Formula & Symmetry & Theory & Result \\
\hline
Be5Sc & P6/mmm & r²SCAN & field gradient Vzz (Sc) 1.06 ×10²¹ V/m²; field gradient's asymmetry (Sc) 0.00; quadrupole coupling size (Sc) 5.65 MHz; highest NQR line (Sc) 1.21 MHz \\
Ru3V & Pmm2 & r²SCAN & colour CIELAB (L*) 86; colour CIELAB (a*) -1; colour CIELAB (b*) -2; colour CIELAB (C*) 2 \\
RuPd2Te2 & Ibam & r²SCAN & states at the Fermi level per eV per atom of its element (Pd 4d) 0.33; states at the Fermi level per eV per atom of its element (Ru 4d) 0.79; states at the Fermi level per eV per atom of its element (Te 5s) 0.024; states at the Fermi level per eV per atom of its element (Te 5p) 0.33 \\
ordered Rb1.5K0.5Te & P-4m2 & r2SCAN+rVV10 & computed least direct gap with spin-orbit coupling 2.10 eV \\